C16H18Cl2N2OZn (P-1)
functional: HSE06
computed band-gap energy: 2.62 eV

CaLa6Mg2 (C2/m)
functional: r²SCAN
nearest-neighbour Ca–Mg distance: 3.34 Å
nearest-neighbour La–Mg distance: 3.40 Å